Simulation summary

Crystal, Case, Theory, Remark, log10 of the desorption rate constant in s⁻¹ at 200 °C, log10 of the desorption rate constant in s⁻¹ at 300 °C, log10 of the desorption rate constant in s⁻¹ at 400 °C
HCHO adspecies on the Si termination of CoSi2(111), -, detailed balance with unit sticking on r2SCAN+rVV10//rev-vdW-DF2, the same calculation in rev-vdW-DF2 missed its lab check on binding energies, 2.6, 5.1, 6.9
AlHF2 adspecies on the Al termination of Al3Ti(110), -, detailed balance with unit sticking on optB88-vdW//rev-vdW-DF2, the same calculation in rev-vdW-DF2 missed its lab check on binding energies, -2.0, 1.3, 3.6
AlH3(N(CH3)3) surface species on W(110), -, detailed balance with unit sticking on optB88-vdW//rev-vdW-DF2, the same calculation in rev-vdW-DF2 missed its lab check on binding energies, -20.6, -14.0, -9.3
Mo(110) with adsorbed Si(CH3)3(OH), -, detailed balance with unit sticking on optB88-vdW//rev-vdW-DF2, the same calculation in rev-vdW-DF2 missed its lab check on binding energies, 5.6, 7.5, 8.8
CH2NH adsorbed on Sc/Si-terminated ScSi(010) (axes c < a < b), -, detailed balance with unit sticking on rev-vdW-DF2, this method missed its lab check on binding energies, -1.7, 1.5, 3.7
C(CH2CH3)CH2CH2CHCHCH ring adsorbed on Ru(10-11), -, detailed balance with unit sticking on RPBE//rev-vdW-DF2, the same calculation in rev-vdW-DF2 missed its lab check on binding energies, 9.6, 11.2, 12.3
HCN/C54-TiSi2(111) (Si-terminated), -, detailed balance with unit sticking on optB88-vdW//rev-vdW-DF2, the same calculation in rev-vdW-DF2 missed its lab check on binding energies, 0.1, 3.1, 5.2
Co(0001) with adsorbed AlH3, -, detailed balance with unit sticking on optB88-vdW//rev-vdW-DF2, "the same calculation in rev-vdW-DF2 missed its lab check on binding energies; some starts fell apart, so it may be short-lived", -7.2, -3.1, -0.3
TaI4 on N-terminated ε-TaN(10-11), -, detailed balance with unit sticking on RPBE//rev-vdW-DF2, "the same calculation in rev-vdW-DF2 missed its lab check on binding energies; some starts fell apart, so it may be short-lived", -16.8, -10.7, -6.5
CH2CHCCH on the Si-terminated PtSi(011) surface (axes b < a < c), -, detailed balance with unit sticking on RPBE//rev-vdW-DF2, the same calculation in rev-vdW-DF2 missed its lab check on binding energies, -3.1, 0.7, 3.3
Ir(211) with adsorbed H2O, -, detailed balance with unit sticking on optB88-vdW//rev-vdW-DF2, the same calculation in rev-vdW-DF2 missed its lab check on binding energies, 8.0, 9.1, 9.8
MoBr4 adsorbed on tetragonal MoSi2(110) with mixed Mo/Si termination, -, detailed balance with unit sticking on optB88-vdW//rev-vdW-DF2, the same calculation in rev-vdW-DF2 missed its lab check on binding energies, -37.3, -27.6, -20.8
H2O adsorbed on Al/Ni-terminated NiAl(110), -, detailed balance with unit sticking on RPBE//rev-vdW-DF2, the same calculation in rev-vdW-DF2 missed its lab check on binding energies, 13.7, 13.9, 14.0
Rh(acac)(CO)2 on Rh(111), acac: acetylacetonate, detailed balance with unit sticking on rev-vdW-DF2, this method missed its lab check on binding energies, -15.3, -9.3, -5.0
HCHO adsorbed on Hf/N-terminated HfN(100), -, detailed balance with unit sticking on r2SCAN+rVV10//rev-vdW-DF2, the same calculation in rev-vdW-DF2 missed its lab check on binding energies; the program warned about an electronic state, -13.0, -7.8, -4.2
Al(C2H5)2F/CoAl(110) with mixed Al/Co termination, -, detailed balance with unit sticking on optB88-vdW//rev-vdW-DF2, "the same calculation in rev-vdW-DF2 missed its lab check on binding energies; some starts fell apart, so it may be short-lived", 0.5, 3.7, 5.9
H2O adsorbed on Si-terminated NiSi2(111), -, detailed balance with unit sticking on rev-vdW-DF2, this method missed its lab check on binding energies, 12.7, 13.0, 13.2
SiO adsorbate on Si-terminated RhSi(011) with the MnP structure (lattice axes b < a < c), -, detailed balance with unit sticking on r2SCAN+rVV10//rev-vdW-DF2, the same calculation in rev-vdW-DF2 missed its lab check on binding energies, -18.5, -12.4, -8.1
I* on Co/Si-terminated CoSi(100), -, detailed balance with unit sticking on RPBE//rev-vdW-DF2, the same calculation in rev-vdW-DF2 missed its lab check on binding energies, -9.0, -5.0, -2.2
HN(CH3)2/Ti5Si3(0001) with mixed Si/Ti termination, -, detailed balance with unit sticking on rev-vdW-DF2, this method missed its lab check on binding energies; the program warned about an electronic state, 2.8, 5.2, 6.8
BH2OC(CH3)(CHC(CH3)(O)) surface species on Ni(111), -, detailed balance with unit sticking on r2SCAN+rVV10//rev-vdW-DF2, the same calculation in rev-vdW-DF2 missed its lab check on binding energies, -3.5, 0.5, 3.2
Hacac adsorbed on Al/Sc-terminated Al3Sc(111), Hacac: acetylacetone (enol), detailed balance with unit sticking on rev-vdW-DF2, this method missed its lab check on binding energies, 1.4, 4.4, 6.4
CO/IrAl(110) with mixed Al/Ir termination, -, detailed balance with unit sticking on RPBE//rev-vdW-DF2, the same calculation in rev-vdW-DF2 missed its lab check on binding energies, -3.1, 0.2, 2.5
CH3CH2NHCH3 adsorbed on Ni/Si-terminated NiSi(111), -, detailed balance with unit sticking on r2SCAN+rVV10//rev-vdW-DF2, the same calculation in rev-vdW-DF2 missed its lab check on binding energies, -0.8, 2.3, 4.5